DFT results

La2Zn4Al3Ge in P-4m2 / r2SCAN / Ge quadrupolar coupling constant C<sub>Q</sub> (absolute value) 41.3 MHz / highest ν<sub>NQR</sub>(Ge) 6.89 MHz
Rb<sub>2</sub>PoBr<sub>2</sub>Cl<sub>4</sub> in I4/m, no. 87 / r²SCAN+rVV10 / electric field gradient (EFG) V<sub>zz</sub> at rubidium nuclei -1.25 ×10²¹ V/m² / Rb-site field-gradient asymmetry parameter 0.00 / Rb quadrupolar coupling constant C<sub>Q</sub> (absolute value) 4.04 MHz / highest ν<sub>NQR</sub>(Rb) 2.02 MHz / electric field gradient (EFG) V<sub>zz</sub> at polonium nuclei -16.5 ×10²¹ V/m² / Po-site field-gradient asymmetry parameter 0.00
Ba<sub>2</sub>Cu<sub>3</sub>VS<sub>6</sub> in C2/c, no. 15 / r2SCAN / compression modulus 42 GPa
Sc<sub>6</sub>PdC<sub>4</sub> in Cmcm, no. 63 / r2SCAN / ε<sub>2</sub>^inter(3 eV) 9.7 / ε<sub>2</sub>^inter(5 eV) 7.6
Cs4Br3Cl in Cmmm / r²SCAN+rVV10 / electron effective mass 0.39 m_e
Fe<sub>2</sub>HfF<sub>8</sub> in I-42m, no. 121 / r²SCAN+U / electron effective mass 5.00 m_e
Sc<sub>5</sub>Co<sub>2</sub>PdIn<sub>2</sub> in P4/mbm, no. 127 / r2SCAN / ρλ along the worst axis 29.9 ×10⁻¹⁶ Ω m²
MgPdP in P2<sub>1</sub>/m, no. 11 / r2SCAN / C<sub>abs</sub>/V of a small sphere in water (400–700 nm) 14 μm²/μm³ / C<sub>abs</sub>/V of a small sphere in water (700–1350 nm) 11 μm²/μm³
Ca3Ag3Sn in C2/m / r2SCAN / Fermi-level density of states 0.47 per eV per atom
Gd<sub>6</sub>MnSi<sub>2</sub>S<sub>14</sub> in P3, no. 143 / r²SCAN shifted to the HSE06 gap / calculated absorption onset energy minus bandgap 0.09 eV / direct absorption onset at α = 10 μm⁻¹ 2.93 eV / direct absorption coefficient at 589 nm 0.00 per μm / η<sub>max</sub> of an ideal 0.5 μm thick solar cell (direct transitions only) 9.0 %
InAlSnF<sub>6</sub> in Cm, no. 8 / r²SCAN+rVV10 / Sn 5s orbital occupancy per atom 1.7 / occupied Sn 5s band center relative to the valence band maximum -3.95 eV / Sn 5p orbital occupancy per atom 0.8 / occupied Sn 5p band center relative to the valence band maximum -4.30 eV / F 2p orbital occupancy per atom 5.6 / occupied F 2p band center relative to the valence band maximum -4.69 eV
Li2MoO4 in R-3 / r²SCAN shifted to the HSE06 gap / direct absorption onset at α = 1 μm⁻¹ 5.99 eV / calculated absorption onset energy minus bandgap 0.05 eV / direct absorption onset at α = 10 μm⁻¹ 6.07 eV / direct absorption coefficient at 589 nm 0.00 per μm / η<sub>max</sub> of an ideal 0.5 μm thick solar cell (direct transitions only) 0.0 %
tetragonal C24H28LiN8PrS4 in I-4, No. 82 / r²SCAN+rVV10 shifted to the HSE06 gap / refractive index extrapolated to infinite wavelength 1.81 / optical permittivity ε<sub>opt</sub> 3.29 / index of refraction at 589 nm 1.88 / birefringence Δn at long wavelengths 0.131 / refractive-index anisotropy at 589 nm 0.145 / Abbe number 17
SrP<sub>5</sub> in P2<sub>1</sub>/m, no. 11 / r2SCAN / C<sub>abs</sub>/V of a small sphere in water (400–700 nm) 6.8 μm²/μm³ / C<sub>abs</sub>/V of a small sphere in water (700–1350 nm) 3.7 μm²/μm³
YScI<sub>6</sub> in C2, no. 5 / r²SCAN+rVV10 / Y 4d orbital occupancy per atom 1.8 / Sc 3d orbital occupancy per atom 1.6 / I 5p orbital occupancy per atom 5.3 / occupied I 5p band center relative to the valence band maximum -1.54 eV
CaHgP<sub>2</sub>O<sub>7</sub> in P-1, no. 2 / HSE06 / calculated smallest valence-to-conduction band separation at the same k-point 4.40 eV / bandgap calculated with spin–orbit coupling (SOC) 3.97 eV / calculated E<sub>g</sub>^dir (with SOC) 4.38 eV
KTl<sub>2</sub>MgF<sub>5</sub> in Immm, no. 71 / r2SCAN / hole effective mass along c 3.0 m_e / m<sub>h</sub>* (∥ a) 3.8 m_e / m<sub>h</sub>* (∥ b) 7.0 m_e
Zr<sub>2</sub>TiC<sub>2</sub> in C2/m, no. 12 / r2SCAN / elastic stiffness C11 341 GPa / elastic stiffness C12 81.2 GPa / elastic stiffness C13 92.9 GPa / elastic stiffness C22 379 GPa / elastic stiffness C23 87.4 GPa / elastic stiffness C33 326 GPa
SrCaZnSn in F-43m, no. 216 / r2SCAN / ⟨V<sub>Bader</sub>⟩(Sr) 20.6 Å³ / ⟨V<sub>Bader</sub>⟩(Ca) 16.2 Å³ / ⟨V<sub>Bader</sub>⟩(Zn) 31.6 Å³ / ⟨V<sub>Bader</sub>⟩(Sn) 48.0 Å³
RbLaTe2O8 in C2/c / r2SCAN / calculated smallest valence-to-conduction band separation at the same k-point 2.97 eV / bandgap calculated with spin–orbit coupling (SOC) 2.91 eV
C<sub>14</sub>H<sub>18</sub>Cl<sub>2</sub>N<sub>2</sub>S<sub>2</sub> in P2<sub>1</sub>/c, no. 14 / r²SCAN+rVV10 shifted to the HSE06 gap / direct absorption onset at α = 1 μm⁻¹ 3.50 eV / calculated absorption onset energy minus bandgap 0.30 eV / direct absorption onset at α = 10 μm⁻¹ 4.06 eV / direct absorption coefficient at 589 nm 0.00 per μm / η<sub>max</sub> of an ideal 0.5 μm thick solar cell (direct transitions only) 1.6 %
Ca(NH<sub>3</sub>BH<sub>3</sub>)<sub>2</sub>(BH<sub>4</sub>)<sub>2</sub> in Aea2, no. 41 / r²SCAN+rVV10 / ⟨V<sub>Bader</sub>⟩(Ca) 12.8 Å³ / ⟨V<sub>Bader</sub>⟩(B) 3.3 Å³ / ⟨V<sub>Bader</sub>⟩(N) 14.3 Å³ / ⟨V<sub>Bader</sub>⟩(H) 7.8 Å³
CoIr in Pnma, no. 62 / r2SCAN / Fermi-level density of states 1.09 per eV per atom
ZnCoCr<sub>4</sub>O<sub>8</sub> in F-43m, no. 216 / r²SCAN+U / B/G 2.56 / longitudinal sound velocity 7.56 km/s / transverse wave speed c<sub>T</sub> 3.83 km/s / average sound velocity 4.30 km/s / Θ<sub>D</sub> 587 K / κ<sub>ph</sub>,min 1.8 W/mK